First-principles data

Within PW91, WZrLi2O6 (R3) ((0001) plane strained biaxially by -4.5%) is found to have a volume of 10.4 Å³/atom.